Calculated properties

Compound, Symmetry, Case, Functional, Remark, Result, measured
4H hexagonal silver, -, "gallium on a lattice site (Ga_Ag) (site 2 of 2), doped with 25% gallium", vdW-DF3-opt1, -, electronic DOS in a window of about ±0.4 eV centered on the Fermi energy 0.254 states/eV per atom, -
FeTi2O5, P-1, "neutral O vacancy (next to 1 Fe and 3 Ti), 32-atom cell", r2SCAN0, -, theoretical max. energy gap near EF 2.555 eV; theoretical E_gap (HOMO-LUMO) 2.555 eV; total spin moment ms of the cell 0.000 Bohr magnetons; maximum local spin moment 3.642 Bohr magnetons, -
monoclinic ordered Hf₀.₅Ti₁.₅NbC₃, C2/m, "substitutional chlorine impurity at the carbon site (Cl_C) (site 2 of 2), on 1 of 18 sublattice sites", HSE06, -, electronic DOS in a window of about ±0.4 eV centered on the Fermi energy 0.209 states/eV per atom, -
monoclinic Ni₃Fe, Cm, "neutral oxygen interstitial (Oᵢ), 32-atom supercell", r2SCAN, -, largest displacement of a host atom 0.207 Å, -
CaV2O6, C2/m, -, revM06, -, theoretical max. energy gap near EF 6.708 eV; theoretical E_gap (HOMO-LUMO) 6.708 eV, -
Mg2YCu9, C2/m, -, HSE12, -, electronic DOS in a window of about ±0.4 eV centered on the Fermi energy 0.307 states/eV per atom, -
LiNbO3-type zinc metatitanate, R3c, "substitutional rhenium impurity at the titanium site (Re_Ti), on 1 of 8 sublattice sites", HSEsol, doubtful, theoretical max. energy gap near EF 2.347 eV, undoped ZnTiO3 (R-3): band gap = 3.06 eV
B2 RhGa (110), Pm3̄m, d_slab = 6.4 Å, GAM, -, electronic DOS in a window of about ±0.2 eV centered on the Fermi energy 0.488 states/eV per atom, -
HfNbWC3, P3m1, "Ti substituting for Hf, 1 in 4", r2SCAN, -, electronic DOS in a window of about ±0.4 eV centered on the Fermi energy 0.278 states/eV per atom, -
rhombohedral InSnI₃, R3̄, -, SCAN, -, direction-averaged hole mass mh (harmonic mean) 0.463 m₀, -
hexagonal beryllium nitride (101̄0), P6₃/mmc, d_slab = 4.9 Å, HSE06, -, average nearest-neighbor distance ⟨dNN⟩ 1.626 Å; geometric slab thickness excluding atomic radii 3.847 Å; minimum distance between any two atoms 1.517 Å, -
monoclinic Sc₄Sb₂AsTe, P2/m, "substitutional cobalt impurity at the arsenic site (Co_As), on 1 of 4 sublattice sites", PBEsol, -, electronic DOS in a window of about ±0.4 eV centered on the Fermi energy 0.394 states/eV per atom, -
TiAlCl6, R-3, -, PBEsol, -, net magnetization 0.12 μB per atom, -
hexagonal ScAuGa (112̄0), P6₃/mmc, d_slab = 8.8 Å, r2SCAN+SOC, doubtful: it includes the strain energy of another functional's geometry, surface formation energy 1.59 J m⁻², -
orthorhombic BaSr₂RhO₅ (100), Immm, d_slab = 5.7 Å, r2SCAN, -, surface formation energy 1.21 J m⁻², -
tetragonal Ti₄CoCu₃ (100), I4mm, d_slab = 10.7 Å, r2SCAN+rVV10, -, electronic DOS in a window of about ±0.2 eV centered on the Fermi energy 0.796 states/eV per atom, -
rhombohedral LiRuO₃, R3̄c, -, WC, "doubtful: a missing or small moment may come from starting with too little spin, or none", electronic DOS in a window of about ±0.4 eV centered on the Fermi energy 0.625 states/eV per atom, -
YScGe2O7, C2, -, r2SCAN, -, theoretical max. energy gap near EF 4.822 eV; theoretical E_gap (HOMO-LUMO) 4.822 eV, -
orthorhombic TaVO₅, Pnma, "substitutional bismuth impurity at the vanadium site (Bi_V), on 1 of 4 sublattice sites", r2SCAN, -, unit cell dimension a 11.91 Å; unit-cell parameter b 5.519 Å; lattice parameter c 6.972 Å; average distance from the dopant site to its 4 nearest neighbors 1.972 Å; change in average atomic volume -0.498 %, -
orthorhombic Ba₂CdBi₂, Cmc2₁, "neutral vacant cadmium site (Va_Cd), 30-atom supercell", r2SCAN, -, average outward displacement of the defect's nearest neighbors 0.086 Å; largest displacement of a host atom 0.344 Å, -
tetragonal Mg₄MnSTe₄ (100), I4̄, d_slab = 4.9 Å, r2SCAN, -, ionization potential 5.66 eV, -
cubic Ca₃PBr₃, Pm3̄m, -, LDA, -, Hill-averaged shear modulus GH 28.07 GPa; Hill Young's modulus EH 69.74 GPa; elastic stiffness c11 109.0 GPa; elastic stiffness c12 13.13 GPa; elastic stiffness c44 19.31 GPa; Voigt-Reuss-Hill Poisson ratio ν_VRH 0.242, -
triclinic Ti₅Mo, P1̄, -, HSE06, doubtful: it includes the strain energy of another functional's geometry, ΔEf -0.01 eV atom⁻¹, -
tetragonal Ti₂TaSb, P4/mmm, -, PBEsol, -, electronic DOS in a window of about ±0.2 eV centered on the Fermi energy 0.725 states/eV per atom; average Fermi velocity 3.379 10⁵ m/s; Hill-averaged shear modulus GH 80.45 GPa; Hill Young's modulus EH 204.4 GPa; elastic stiffness c11 227.6 GPa; elastic stiffness c12 119.1 GPa, -
trigonal SbTeCl, P3m1, "neutral vacant chlorine site (Va_Cl), 27-atom supercell, referenced to the pure elements", r2SCAN+D4, doubtful: it includes the strain energy of another functional's geometry, defect formation energy 2.16 eV, -
tetragonal ordered Rb₀.₅Na₀.₅MgBi, P4mm, "neutral vacant sodium site (Va_Na), 24-atom supercell", DD-r2SCANH, doubtful, total spin moment ms of the cell 1 Bohr magnetons, -
tetragonal IrRhNi₂Al₄, P4/mmm, "substitutional cobalt impurity at the nickel site (Co_Ni), on 1 of 8 sublattice sites", r2SCAN, -, electronic DOS in a window of about ±0.4 eV centered on the Fermi energy 0.394 states/eV per atom, -
tetragonal Ti₅Se₄, I4/m, -, r2SCAN+SOC, -, electronic DOS in a window of about ±0.4 eV centered on the Fermi energy 0.745 states/eV per atom, -
orthorhombic Lu₃TaO₇, C222₁, "substitutional lead impurity at the lutetium site (Pb_Lu) (7-fold site), on 1 of 12 sublattice sites", DD-RSH-CAM, doubtful, theoretical max. energy gap near EF 2.345 eV, -
triclinic In₂Al₄As₃Sb₃, P1, "substitutional tin impurity at the arsenic site (Sn_As) (next to 3 Al and 1 In), on 1 of 6 sublattice sites", PBEsol, -, theoretical E_gap (HOMO-LUMO) 0.000 eV, -
tetragonal WIr₂Ga, P4/mmm, -, PBEsol, -, ΔEf -0.39 eV atom⁻¹, -
hexagonal Co₂Al₅, P6₃/mmc, "substitutional manganese impurity at the cobalt site (Mn_Co) (6-fold site), on 1 of 8 sublattice sites", r2SCAN, -, substitutional energy 1.71 eV, -